Computed values

Hf2ScKO6 (space group Amm2) by r2SCAN+rVV10 (remark: doubtful: it includes the strain energy of another functional's geometry) => ΔH_f -3.40 eV per atom